DFT results

1. a single W adatom on one layer of pseudomorphic Rh on Ru(0001): transition-state theory on PBEsol with r2SCAN+rVV10's prefactor (remark: not checked against measurements; the added element's arrangement is assumed) rate per path of hopping in the easiest direction (25 °C) 680 s⁻¹, rate per path of hopping in the easiest direction (100 °C) 59000 s⁻¹, rate per path of hopping in the easiest direction (250 °C) 9.4e+06 s⁻¹, rate per path of hopping in the easiest direction (400 °C) 1.6e+08 s⁻¹
2. single ruthenium adatom on copper (100) subjected to 1.5% in-plane biaxial compression: transition-state theory on PBEsol with r2SCAN+rVV10's prefactor (remark: not checked against measurements) rate per path of hopping in the easiest direction (25 °C) 0.0041 s⁻¹, rate per path of hopping in the easiest direction (100 °C) 4.2 s⁻¹, rate per path of hopping in the easiest direction (250 °C) 11000 s⁻¹, rate per path of hopping in the easiest direction (400 °C) 900000 s⁻¹
3. Mo monomer on W(110) with a quarter of the first-layer atoms replaced by Cr: transition-state theory on PBEsol (remark: not checked against measurements; the added element's arrangement is assumed) rate per path of hopping in the easiest direction (25 °C) 1.3e-11 s⁻¹, rate per path of hopping in the easiest direction (100 °C) 6.1e-07 s⁻¹, rate per path of hopping in the easiest direction (250 °C) 0.13 s⁻¹, rate per path of hopping in the easiest direction (400 °C) 110 s⁻¹
4. a single Ru adatom on Mo(110) with Cu in a quarter of its top layer: transition-state theory on r2SCAN+rVV10 (remark: not checked against measurements; the added element's arrangement is assumed) rate per path of hopping in the easiest direction (25 °C) 5.6e-05 s⁻¹, rate per path of hopping in the easiest direction (100 °C) 0.12 s⁻¹, rate per path of hopping in the easiest direction (250 °C) 690 s⁻¹, rate per path of hopping in the easiest direction (400 °C) 86000 s⁻¹
5. a single Cu adatom on Ta(110) with Sn in a quarter of its top layer: transition-state theory on RPBE with r2SCAN+rVV10's prefactor (remark: not checked against measurements; the added element's arrangement is assumed) rate per path of hopping in the easiest direction (25 °C) 2.5 s⁻¹, rate per path of hopping in the easiest direction (100 °C) 630 s⁻¹, rate per path of hopping in the easiest direction (250 °C) 330000 s⁻¹, rate per path of hopping in the easiest direction (400 °C) 1.1e+07 s⁻¹
6. one Cu atom adsorbed on the Rh(111) slab with an applied equibiaxial tensile strain of 3%: transition-state theory on PBEsol (remark: not checked against measurements; only a scale, as the barrier is under 3 kT) rate per path of hopping in the easiest direction (250 °C) 1.4e+11 s⁻¹, rate per path of hopping in the easiest direction (400 °C) 2.5e+11 s⁻¹
7. Mo adatom on Co(0001): transition-state theory on r2SCAN+rVV10 with RPBE's prefactor (remark: this method missed its lab check on barriers; functionals disagree on its spin) rate per path of hopping in the easiest direction (25 °C) 3.9e+08 s⁻¹, rate per path of hopping in the easiest direction (100 °C) 2.4e+09 s⁻¹, rate per path of hopping in the easiest direction (250 °C) 1.9e+10 s⁻¹, rate per path of hopping in the easiest direction (400 °C) 5.8e+10 s⁻¹
8. a single Cr adatom on Si(111), with one H on each top Si atom: transition-state theory on PBEsol with r2SCAN+rVV10's prefactor (remark: the same calculation in r2SCAN+rVV10 missed its lab check on barriers) rate per path of hopping in the easiest direction (25 °C) 1.8e+07 s⁻¹, rate per path of hopping in the easiest direction (100 °C) 1.9e+08 s⁻¹, rate per path of hopping in the easiest direction (250 °C) 2.7e+09 s⁻¹, rate per path of hopping in the easiest direction (400 °C) 1.2e+10 s⁻¹
9. F adatom on Ir(111): transition-state theory on RPBE with r2SCAN+rVV10's prefactor (remark: the same calculation in r2SCAN+rVV10 missed its lab check on barriers) rate per path of hopping in the easiest direction (25 °C) 6.8e+06 s⁻¹, rate per path of hopping in the easiest direction (100 °C) 9.6e+07 s⁻¹, rate per path of hopping in the easiest direction (250 °C) 2e+09 s⁻¹, rate per path of hopping in the easiest direction (400 °C) 1.1e+10 s⁻¹